Computed values

r2SCAN+rVV10 predicts that the reaction [C2H3O2]* + Hf(NMe2)4 → NMe2* + [C2H3O2]Hf(NMe2)3* (Hf(NMe2)4 = tetrakis(dimethylamido)hafnium) at a full inhibitor layer of acetic acid (bound by AcOH → C2H3O2* + ½ H2; 7.6 per nm²), less one molecule per cell, on clean Ru(0001) surface (supercell area of 1.57 nm²) (remark: not checked against measurements) has a ΔETS (vs. separated reactants) of 1.29 eV and a ΔE‡ (from the adsorbed state) of 1.91 eV. rev-vdW-DF2//r2SCAN+rVV10 predicts that the reaction Si2Cl6 → Si2Cl5* + Cl* at a full inhibitor layer of butanethiol (bound by BuSH → C4H9S* + ½ H2; 6.1 per nm²), less one molecule per cell, on clean Cu(111) surface (supercell area of 1.48 nm²) (remark: not checked against measurements; the inhibitors move aside, over an unknown barrier) has a ΔETS (vs. separated reactants) of 1.45 eV, a ΔE‡ (from the adsorbed state) of 1.99 eV, a shift of the transition-state energy by the inhibitor, inhibited less uninhibited surface, each at its best site of 1.19 eV and a reaction energy from the separated reactants to the adsorbed products of 1.33 eV. r2SCAN+rVV10 predicts that the reaction Hf(NMe2)4 → HfC8H24N4(H)* (in which the surface's O-H bond parts, with what it took from the surface in brackets; Hf(NMe2)4 = tetrakis(dimethylamido)hafnium) at a full inhibitor layer of pyrrole (bound by pyrrole + OH* → C4H4N* + H2O; 3.3 per nm²) on OH-terminated amorphous HfO₂ (6.7 OH nm⁻²) (supercell area of 1.19 nm²) (remark: not checked against measurements; from a constrained structure, not a true saddle; one patch of a glass that a learned potential made; the top may be a constrained point on the way into the layer) has a ΔETS (vs. separated reactants) of -0.65 eV and a shift of the transition-state energy by the inhibitor, inhibited less uninhibited surface, each at its best site of 1.80 eV. ωB97M-V//r2SCAN+rVV10 predicts that the reaction O-H* + Mo(NtBu)2(NMe2)2 → O-Mo(NtBu)2(NMe2)* + HNMe2 (Mo(NtBu)2(NMe2)2 = bis(tert-butylimido)bis(dimethylamido)molybdenum) at a full inhibitor layer of bis(dimethylamino)dimethylsilane (bound by SiMe2(NMe2)2 + H* → SiC4H12N* + C2H7N; 1.8 per nm²), less one molecule per cell, on OH-terminated amorphous Al₂O₃ (7.2 OH nm⁻²) (supercell area of 1.11 nm²) (remark: not checked against measurements; one patch of a glass that a learned potential made; the slab has a lower form; the top may be a constrained point on the way into the layer) has a ΔETS (vs. separated reactants) of -0.74 eV and a shift of the transition-state energy by the inhibitor, inhibited less uninhibited surface, each at its best site of 0.50 eV. ωB97M-V//r2SCAN+rVV10 gives the reaction O-[C4H12NSi]* + Hf(MeCp)2Me(OMe) → O-Hf(MeCp)2(OMe)* + [C4H12NSi]Me (Hf(MeCp)2Me(OMe) = methoxo(methyl)bis(methylcyclopentadienyl)hafnium) at a full inhibitor layer of bis(dimethylamino)dimethylsilane (bound by SiMe2(NMe2)2 + H* → SiC4H12N* + C2H7N; 2.1 per nm²) on OH-terminated amorphous SiO₂ (4.1 OH nm⁻²) (supercell area of 1.45 nm²) (remark: not checked against measurements; a higher saddle may lie on the way; an unconfirmed saddle; one patch of a glass that a learned potential made; the slab has a lower form) a ΔETS (vs. separated reactants) of 1.73 eV and a ΔE‡ (from the adsorbed state) of 2.79 eV. PBE0-D3(BJ) on r2SCAN+rVV10 geometries predicts that the reaction Si-N + H2 → Si-H + H-N of one molecule with one Si-N bond in a-Si₃N₄ (for one 1.79 Å Si–N bond chosen for its low-energy transition state, attacked Si coordinated by 4 N, leaving N by 3 Si, Si–N–Si angles 108° and 123° to that bond) (remark: barely checked against measurements; a learned potential made the glass; other bonds change too; probably about 0.2 eV too low, to judge by coupled cluster on molecules) has a TS energy (relative to the isolated molecule and bare glass) of 1.36 eV and a ΔE‡ relative to the molecule's lowest minimum beside the bond of 0.67 eV. optB88-vdW//r2SCAN+rVV10 predicts that the reaction AlEt3 → AlEt2* + Et* (AlEt3 = triethylaluminium) at a full inhibitor layer of aniline (bound by aniline → C6H6N* + ½ H2; 2.0 per nm²), less one molecule per cell, on clean W(110) surface (supercell area of 1.48 nm²) (remark: not checked against measurements; an unconfirmed saddle) has a ΔETS (vs. separated reactants) of -2.04 eV, a ΔE‡ (from the adsorbed state) of 0.10 eV and a shift of the transition-state energy by the inhibitor, inhibited less uninhibited surface, each at its best site of 0.11 eV. r2SCAN on r2SCAN+rVV10 geometries predicts that the reaction Si-CH3 + H2O → Si-OH + CH4 of one molecule with one Si-CH3 bond in amorphous SiCN:H with a hydrogen content of 39 at.% (simulation cell Si₃₆N₂₂C₂₈H₅₄) (at one 1.87 Å bond taken as typical, where the attacked silicon bonds to 1 H and 3 C and the departing carbon to 3 H and 1 Si, making angles of 105°, 113° and 114° with the bond) (remark: barely checked against measurements; the glass is a bond-switching model; probably about 0.2 eV too low, to judge by coupled cluster on molecules) has a TS energy (relative to the isolated molecule and bare glass) of 2.14 eV and a ΔE‡ relative to the molecule's lowest minimum beside the bond of 2.42 eV. rev-vdW-DF2//r2SCAN+rVV10 predicts that the reaction [C4H7O]* + Mo(CO)6 → [C4H7O]Mo(CO)5* + CO at a full inhibitor layer of butanal (bound by butanal → C4H7O* + ½ H2; 5.9 per nm²) on bare Mo(110) (1.54 nm² cell) (remark: not checked against measurements; from a constrained structure, not a true saddle) has a ΔETS (vs. separated reactants) of 3.77 eV and a ΔE‡ (from the adsorbed state) of 4.16 eV. r2SCAN+rVV10 gives the reaction Si-N + HF → Si-F + H-N of one molecule with one Si-N bond in amorphous SiBCN with 8% H (modelled as Si28B24N54C8H10) (at one 1.78 Å bond picked as typical, with the attacked Si bonded to 4 N, and the leaving N to 3 Si at angles of 111° and 122° to the bond) (remark: barely checked against measurements; the glass is a bond-switching model; this glass's gap and easiest reactions may be those of defects; probably about 0.2 eV too low, to judge by coupled cluster on molecules) a TS energy (relative to the isolated molecule and bare glass) of 0.85 eV and a ΔE‡ relative to the molecule's lowest minimum beside the bond of 1.37 eV.